Computed values

B1 Ba1 Na1 O3 [C2/m, No. 12], neutral missing Ba atom, periodic cell with 48 atoms; DSH; M_tot per cell: 2 Bohr magnetons; highest spin moment of any atom: 0.376 Bohr magnetons
LiLa2ReO6 [P21/c], neutral Li-on-La antisite, 40-atom cell; r2SCAN; M_tot per cell: 6 Bohr magnetons; highest spin moment of any atom: 0.998 Bohr magnetons
orthorhombic FeSi2, substitutional Cu on the Si site (site 1 of 2), site fraction 1/16; LDA (remark: doubtful: the moment doesn't fit the electron count, so bands are partly filled on this k-mesh); M_tot per cell: 1.426 Bohr magnetons; highest spin moment of any atom: 0.533 Bohr magnetons
orthorhombic MgSiN2 [Pna21], Sb substituting for Mg, 25% Sb; r²SCANh; M_tot per cell: 1 Bohr magnetons; highest spin moment of any atom: 0.144 Bohr magnetons
Fe1 La2 Li1 O6 [R-3, No. 148], substitutional Cr on the Fe site, site fraction 1/4; r2SCAN (remark: not the ground state); M_tot per cell: 10 Bohr magnetons; highest spin moment of any atom: 2.465 Bohr magnetons
chalcopyrite AgGaSe2, substitutional P on the Se site, site fraction 1/16; PBEsol; M_tot per cell: 0.911 Bohr magnetons; highest spin moment of any atom: 0.164 Bohr magnetons
ScInN2 [P3m1], Ge substituting for Sc (site 1 of 3), 1 in 9; PBEsol (remark: doubtful); M_tot per cell: 0.125 Bohr magnetons; highest spin moment of any atom: 0.029 Bohr magnetons
Mo1 S2 Se2 W1 [P3m1, No. 156], substitutional Sb on the Se site (next to 3 Mo), site fraction 1/8; r²SCAN+D3(BJ) (remark: doubtful: the moment doesn't fit the electron count, so bands are partly filled on this k-mesh); M_tot per cell: 0.813 Bohr magnetons; highest spin moment of any atom: 0.111 Bohr magnetons
calcite-type FeBO3 [R-3c, No. 167], substitutional Co on the Fe site, site fraction 1/8; PBEsol; M_tot per cell: 4.998 Bohr magnetons; highest spin moment of any atom: 3.836 Bohr magnetons
Pb5CdS6 [P-3m1], neutral Pb-on-S antisite (site 2 of 3), 36-atom cell; r2SCAN; M_tot per cell: 2 Bohr magnetons; highest spin moment of any atom: 0.512 Bohr magnetons
inverse trirutile WV2O6, substitutional In on the W site, site fraction 1/4; HISS; M_tot per cell: 13 Bohr magnetons; highest spin moment of any atom: 1.638 Bohr magnetons
hexagonal YGaO3 [P63cm, No. 185], substitutional C on the Ga site, site fraction 1/6; r²SCAN+rVV10 (remark: doubtful); M_tot per cell: 0.062 Bohr magnetons; highest spin moment of any atom: 0.004 Bohr magnetons
Ag2 F6 Mn1 [C2/m, No. 12], substitutional O on the F site (site 2 of 2), 8.33% O substitution; r2SCAN; M_tot per cell: 5 Bohr magnetons; highest spin moment of any atom: 2.853 Bohr magnetons
K2SCl6 [Fm-3m], Se substituting for Cl, 1 in 24; PBEsol; M_tot per cell: 1 Bohr magnetons; highest spin moment of any atom: 0.453 Bohr magnetons
CuF3 [P6322], neutral Cu vacancy, 24-atom cell; r2SCAN (remark: doubtful: the cells may be in different spin or electronic states, so their differences needn't come from the stated change); M_tot per cell: 1 Bohr magnetons
SrGa4O7 [C2/c], P substituting for O (site 1 of 4), 1 in 14; TASK (remark: doubtful); M_tot per cell: 0.500 Bohr magnetons; highest spin moment of any atom: 0.185 Bohr magnetons